DFT results

GeO6Si2 (space group C2, #5) was studied in rigid-ion Morse (force field), where its volume equals 13.7 Å³ per atom.
Ti2AlCu (space group P4/mmm) was studied in PBEsol, where its formation energy equals -0.26 eV per atom.
Within LDA, lead zirconate titanate 50/50 (Pb2ZrTiO6) (space group Pmm2, #25) (+1.2% biaxial strain parallel to (010)) (remark: doubtful) is found to have an electron effective mass of 0.88 electron masses.
Within GW (G0W0@PBE), zinc-blende AlP (space group F-43m) is found to have a computed smallest direct gap of 4.129 eV. Measurements on it find a smallest direct gap of 3.62 eV.
Within r2SCAN, ordered ZnS0.5Se0.5 (space group P3m1, #156) is found to have a computed smallest direct gap of 2.123 eV.
Within r2SCAN, LuInTa2O8 (space group P2) (+3% biaxial strain in the (001) plane, other dimensions held) is found to have a mean distance to the nearest neighbour of 1.986 Å, a shortest distance from O to its first shell of neighbours of 1.901 Å and a longest distance from O to its first shell of neighbours of 2.219 Å.
GaSm6V2 (space group Immm, #71) was studied in PBE, where its formation energy equals 0.09 eV per atom.
Within PET-MAD-S 1.6 (machine-learned potential), O6PbSrTi2 (space group Pmm2, #25) (external pressure of 12 GPa) is found to have a volume of 11.4 Å³ per atom.
Pb6Se3TeS2 (space group P2) was studied in PBE (remark: doubtful: it includes the strain energy of another functional's geometry), where its formation energy equals -0.51 eV per atom.
potassium metagermanate (K2GeO3) (space group C2/c, #15) was studied in MACE-MPA-0 (machine-learned potential), where its volume equals 20.1 Å³ per atom.
Within PBE, BaHf2O6Pb (space group Pmm2, #25) (ε_[001] = +0.8%, uniaxial) is found to have a computed smallest direct gap of 3.529 eV.
Within PBE, potassium graphitide (KC8) (space group Fddd, #70) is found to have a volume of 12.8 Å³ per atom.
GeHfMg4O8 (space group P3m1, #156) was studied in PBE, where its computed smallest direct gap equals 3.378 eV.
Within PBEsol, Mg2Ni3P (space group R-3m, #166) (+1.5% [0001] uniaxial strain, lateral dimensions fixed) is found to have a density of states within about 0.2 eV of the Fermi level of 0.505 states/eV per atom, an energy relative to the unstrained cell of 2.728 meV/atom and a uniaxial stress, positive in tension of 4.493 GPa.
CdGeSb2Se5 (space group P3m1) (-0.5% biaxial strain in the (0001) plane) was studied in rev-vdW-DF2 (remark: doubtful: the gap is so narrow that the bands may be inverted), where its hole mass (harmonic mean over directions) equals 0.374 m_e.
Al3Cu4PtRu4 (space group Cm, #8) (-2% biaxial strain parallel to (001)) was studied in PBE, where its lattice constant a equals 8.026 Å, its lattice constant b equals 4.678 Å, its lattice constant c equals 8.666 Å, its density equals 9.723 g/cm³, its mean distance to the nearest neighbour equals 2.410 Å and its shortest distance from Pt to its first shell of neighbours equals 2.398 Å.